Crystal, Symmetry, Case, Method, Remark, Result
KPb2C2O6F, "P6_3/mmc, no. 194", "2D slab, 2 layers", LDA, -, me* 0.84 m_e
Hf3Zr2S6Se4, "P3m1, no. 156", "zirconium-site scandium (Sc_Zr) (next to 6 S), 1 in 6", r2SCAN+rVV10, doubtful: it includes the strain energy of another functional's geometry, substitution energy 0.7 eV
GaB4P4Sb, "I-4, no. 82", "neutral gallium antisite on the antimony site (Ga_Sb), 40-atom cell, from the pure elements", AM05, doubtful: it includes the strain energy of another functional's geometry, E_form 1.6 eV
Cu4ZnCdGe2Se8, "Amm2, no. 38", -, PET-OMat-S (machine-learned potential), -, ΔEf -0.3 eV atom⁻¹